ωB97M-V//r²SCAN+rVV10 gives the reaction SiH3(NSi2H6) → SiH3* + NSi2H6* (opening one of the surface's Si-Si bonds) on H-capped silicon (100)-(2×1) surface, one H on each atom of the dimers (cell footprint 1.18 nm²) (remark: r2SCAN+rVV10 missed its lab check on barriers) a reaction barrier from the adsorbed state of 1.89 eV and an apparent barrier (transition state vs. separated reactants) of 1.30 eV. rev-vdW-DF2//r²SCAN+rVV10 predicts that the reaction O-H* + B2H6 → O-BH2* + BH3* + H2 (with further changes of bonds) on a-SiO$_{2}$ with an OH site density of 4.1 sites/nm² (cell footprint 1.45 nm²) (remark: r2SCAN+rVV10 missed its lab check on barriers; one patch of a glass that a learned potential made; other bonds change too; the slab has a lower form) has a reaction barrier from the adsorbed state of 0.92 eV and an apparent barrier (transition state vs. separated reactants) of 0.53 eV. r²SCAN+rVV10 predicts that the reaction Si2H6(g) + H* → SiH3* + SiH4(g) (exchange with a surface group; the molecule's Si atom gives one of its own H atoms to the leaving group, and takes the surface's) at a surface Si atom on H-covered Si(001)-2×1, with one Ge atom just under the site (2.36 nm² cell) (remark: not checked against measurements) has an energy barrier measured from the adsorbed state of 1.86 eV, an apparent activation energy (TS relative to the separated reactants) of 1.52 eV, a reverse barrier height with respect to the products in their adsorbed state of 1.95 eV and an overall energy barrier including desorption (largest rise from any state to a later one) of 1.86 eV.